Within GGA-PBEsol, B$_2$La$_2$N$_3$Ni$_2$Y (I4/mmm, #139) is found to have an electronic DOS in a window of about ±0.4 eV centered on the Fermi energy of 0.388 states/eV per atom.
Within GGA-PBEsol, a Ba-for-K substitution in perovskite potassium iron trifluoride (1 out of 8) is found to have an electronic DOS in a window of about ±0.4 eV centered on the Fermi energy of 0.662 states/eV per atom, a spin polarisation of the electronic states near the Fermi level of -99.98 %, a total spin magnetic moment of the cell of 31 μ_B and a maximum site-projected spin moment of 3.418 μ_B.
A Mo-for-Y substitution (site 2 of 2) in Si$_3$Y (I4/mmm, #139) (25% Mo-doped) was studied in MS-B86bl, where its electronic DOS in a window of about ±0.4 eV centered on the Fermi energy equals 0.384 states/eV per atom.
Cd$_2$MgSe$_5$Sn$_2$ (Cm, #8) was studied in HSE, where its electronic DOS in a window of about ±0.4 eV centered on the Fermi energy equals 0.025 states/eV per atom.
Sc substituting for Ti (site 2 of 2) in Zr2Ti3C5 (Immm) (1 in 15) was studied in BEEF-vdW, where its electronic DOS in a window of about ±0.4 eV centered on the Fermi energy equals 0.172 states/eV per atom.
Within r²SCAN, a Mn-for-Co substitution (next to 4 Co and 4 Ir) in Co$_2$GaIr (F-43m, #216) (1 out of 16) is found to have an electronic DOS in a window of about ±0.4 eV centered on the Fermi energy of 0.516 states/eV per atom, a spin polarisation of the electronic states near the Fermi level of -40.18 % and a maximum site-projected spin moment of 3.478 μ_B.
AsCo$_5$Cr (P4/mmm, #123) was studied in r²SCAN (remark: doubtful), where its electronic DOS in a window of about ±0.4 eV centered on the Fermi energy equals 0.887 states/eV per atom, its spin polarisation of the electronic states near the Fermi level equals -73.79 % and its maximum site-projected spin moment equals 2.423 μ_B.
A Zn-for-Al substitution (site 2 of 8) in Al$_{12}$NbZr$_3$ (P4mm, #99) (1 out of 24) was studied in rev-vdW-DF2, where its electronic DOS in a window of about ±0.4 eV centered on the Fermi energy equals 0.289 states/eV per atom.
Within r²SCAN, CuO$_3$Pb$_2$ (Immm, #71) is found to have an electronic DOS in a window of about ±0.4 eV centered on the Fermi energy of 0.156 states/eV per atom.
Within SOGGA, a neutral Zn vacancy in Ca6ZnGa (I4/mmm) (32-atom cell) is found to have an electronic DOS in a window of about ±0.4 eV centered on the Fermi energy of 0.905 states/eV per atom.
Within r²SCAN, the neutral Zn vacancy in AuRuZn$_2$ (P4/mmm, #123) (supercell size: 32 atoms) is found to have an electronic DOS in a window of about ±0.4 eV centered on the Fermi energy of 0.471 states/eV per atom.
Within GGA-PBEsol, a Te-for-P substitution (9-fold site) in PPd$_2$ (Cmc2$_1$, #36) (12.5% Te-doped) is found to have an electronic DOS in a window of about ±0.4 eV centered on the Fermi energy of 0.338 states/eV per atom.
Within rev-vdW-DF2, the neutral Ir vacancy (9-fold site) in IrScTi (P31m, #157) (supercell size: 27 atoms) is found to have an electronic DOS in a window of about ±0.4 eV centered on the Fermi energy of 1.119 states/eV per atom.
Within GGA-PBEsol, neutral C in an interstitial position in CaCu$_7$O$_{12}$ (Im-3, #204) (supercell size: 40 atoms) is found to have an electronic DOS in a window of about ±0.4 eV centered on the Fermi energy of 0.429 states/eV per atom.
Neutral antisite Sc on the Ga sublattice in AgGaSc$_2$ (Fm-3m, #225) (supercell size: 32 atoms) was studied in GGA-PBEsol, where its electronic DOS in a window of about ±0.4 eV centered on the Fermi energy equals 1.088 states/eV per atom.
Within HSE, a Ge-for-Ga substitution in GaZn$_2$ (I4/mmm, #139) (1 out of 9) (remark: doubtful: the cells may differ in a second way, such as a distortion that only some of them made, so their differences needn't come from the stated change) is found to have an electronic DOS in a window of about ±0.4 eV centered on the Fermi energy of 0.235 states/eV per atom.
A neutral native Y interstitial in CMo$_2$Si$_2$Y (P4/mmm, #123) (supercell size: 48 atoms) was studied in r2SCAN+D3(BJ)-ATM, where its electronic DOS in a window of about ±0.4 eV centered on the Fermi energy equals 0.497 states/eV per atom.
Within GGA-PBEsol, PbSe$_4$Zn$_3$ (Pm-3m, #221) is found to have an electronic DOS in a window of about ±0.4 eV centered on the Fermi energy of 0.175 states/eV per atom, a G$_{Hill}$ of 31.95 GPa, a VRH-averaged elastic modulus E of 83.11 GPa, a highest Gamma-point phonon wavenumber of the calculated cell of 197.1 cm⁻¹, a Poisson's ratio ν$_H$ in the Hill approximation of 0.301 and a polycrystalline P-wave velocity of 3.973 km s⁻¹.
AlMg$_3$Pd$_4$ (I4/mmm, #139) was studied in r2SCAN+D3(BJ), where its electronic DOS in a window of about ±0.4 eV centered on the Fermi energy equals 0.365 states/eV per atom.
A neutral P vacancy in BaAg6P2 (P4/mmm) (36-atom cell) was studied in HISS, where its electronic DOS in a window of about ±0.4 eV centered on the Fermi energy equals 0.162 states/eV per atom.
Within HSE12, Ta substituting for Al in NiAs-type AlAs (P63/mmc) (1 in 18) is found to have an electronic DOS in a window of about ±0.4 eV centered on the Fermi energy of 0.155 states/eV per atom.
NTi$_6$ (P-31m, #162) was studied in GGA-PBEsol, where its electronic DOS in a window of about ±0.4 eV centered on the Fermi energy equals 0.965 states/eV per atom.
BaSr2Ag3O6 (C2/m) was studied in BEEF-vdW, where its electronic DOS in a window of about ±0.4 eV centered on the Fermi energy equals 0.213 states/eV per atom.
A Ge-for-Si substitution (site 1 of 3) in Co$_2$Ni$_3$Si$_{10}$ (I4/mmm, #139) (5% Ge-doped) was studied in HSE, where its electronic DOS in a window of about ±0.4 eV centered on the Fermi energy equals 0.129 states/eV per atom.